First-principles data

We ran PBE0-D3(BJ) on gaseous B(OiPr)3 and found that its molecular dipole moment is 0.06 D, its highest occupied molecular orbital eigenvalue, ε_HOMO is -7.90 eV, its theoretical HOMO–LUMO gap is 7.71 eV, its zero-point correction is 793.7 kJ/mol, its S⦵(298 K) is 528 J/(mol K) and its harmonic wavenumber of the strongest infrared band is 1442 cm⁻¹.

When an As_2O≡Ga• centre near the interface of Al2O3 on Ga-terminated GaAs(001) (0.5 Å into the GaAs from interface 2, the lower cation-terminated (001) face of GaAs against Al2O3, total charge 0, reaction: Ga• + NH3 → Ga-NH2 + H) is calculated with DFT (r2SCAN) (remark: one path at one site in one model; the released atom ends up bonded, not free; not checked against measurements), the ETS relative to neutral DB + NH3(g) is 1.00 eV and the energy change from the isolated neutral dangling bond and gaseous NH3 to the final state is 0.61 eV.

We ran rev-vdW-DF2 on the elementary step SiF4* + * → SiF3* + F* on CoSi2(111) with Si termination and found that its TS Si···F distance (bond cleavage) is 1.70 angstrom, its rigid-slab imaginary frequency at the first-order saddle point, given as a positive number is 141 cm⁻¹, its Q_ads^TS (Bader, net) is -0.37 e and its ΔE_ZPE‡ for the forward reaction is -0.04 eV.

When the reaction MoO2Cl* + H2 → (MoO2Cl·H2)* (with its H-H bond parted) on TiN(111), with a full layer of O in the places of the next N, and H on one O in three, carrying the product of O-H* + MoO2Cl2 → O-MoO2Cl* + HCl (0.93 nm² cell, gas at 10 Pa) is calculated with transition-state theory on optB88-vdW//r2SCAN+rVV10 (remark: not checked against measurements; includes a surface proton's move; other bonds change too; with estimated vibrations), the log10 of the rate constant from the adsorbed state in s⁻¹ at 250 °C is -8.0.